Simulation summary

| Formula | Symmetry | Theory | Mean electronic relative permittivity | Long-wavelength refractive index (mean over directions) |
|---|---|---|---|---|
| Tl₃NaBr₄ | Cmmm, orthorhombic | DFT (r2SCAN) | 4.128 | 2.032 |
| ordered Cs₀.₅Rb₀.₅AuO₂ | Amm2, orthorhombic | r2SCAN+D3(BJ)-ATM | 3.412 | 1.847 |